Formula, Space group, System, Method, Remark, net magnetization [μB/atom], experimental value
Cs3MnO4, I-42m, -, r²SCAN, -, 0.25, -
Cu2CoPbSe4, I-42m, -, revTPSS, -, 0.30, -
rhombohedral B2 O6 Sn1 V1, "R-3, #148", uniaxially strained by -2.4% along [0001], GGA-PBEsol, -, 0.10, -
full-Heusler Co2FeGa, -, -, revTPSS, -, 1.25, "saturation moment per atom 1.3 μB (low temperature compared to Tc, SQUID magnetometry)"
GdAgSe2, I41md, at 1.5 GPa, GGA-PBEsol, -, 1.75, -
FeMnNi3, Imm2, -, GGA-PBEsol, -, 1.30, -
NdPd2Sn2, I4/mmm, -1% uniaxial strain along [100], PBEsol+SOC, -, 0.71, -
tetragonal Ba1 H1 O2 V1, "P4/mmm, #123", -, DFT-LDA, -, 0.10, -
orthorhombic Fe1 Ni3, "Pmmn, #59", "-3% (001) biaxial strain, out-of-plane dimension fixed", GGA-PBEsol, -, 1.10, "unstrained Fe1 Ni3 (Cu3Au type, Pm-3m): saturation moment per atom 1.2 μB (ordered, approximate)"
cubic Cu1 Mn2 Se4, "Fd-3m, #227", parallel spins, GGA-PBEsol, -, 0.75, -
monoclinic S3 Se1 Te4 V4, "Cm, #8", -, r2SCAN+D3(BJ), -, 0.42, -
orthorhombic Cd1 O10 V4, "Amm2, #38", "+1.5% strain along [001], no Poisson relaxation", HSE, -, 0.13, -
tetragonal Cr1 Cu2 Pd5, "I4/mmm, #139", with the lattice vectors of CrNi5Cu2, r²SCAN, -, 0.35, -
CrPd2Au6, C2/m, -, r²SCAN, -, 0.46, -
orthorhombic Co1 Ni2 Ru1, "Imm2, #44", -, MVS, -, 1.06, -
orthorhombic Al1 B2 V2, "Cmmm, #65", with the lattice vectors of Mn2AlB2, PBEsol+SOC, -, 0.09, -
rhombohedral Bi1 Mn2 Sb1, "R-3m, #166", with the lattice vectors of Sc2SbBi, GGA-PBEsol, -, 2.00, -
tetragonal EuHCl (europium hydride chloride), "P4/nmm, #129", uniaxially strained by +1% along [110], WC, -, 2.33, -
rhombohedral La2 Ni1 O6 V1, "R-3, #148", P = 4.5 GPa, r2SCAN+rVV10, -, 0.10, -
FePtPd3Ir3, Pmm2, spins 120° spiral, DFT-LDA, -, 0.00, -
RhCo6Pt, P4/mmm, -4.5% biaxial strain in the (100) plane, GGA-PBEsol, -, 1.37, -
hexagonal In1 Ni3, "P63/mmc, #194", uniaxially strained by -2.4% along [0001], HSEsol, -, 0.41, -
tetragonal Fe1 Mn1 Ni1 Pt3, "P4mm, #99", P = 6 GPa, GGA-PBEsol, not the ground state, 0.98, -
tetragonal Mg1 Mn1 N1 Zn2, "P4/mmm, #123", -, LAK, not the ground state, 0.76, -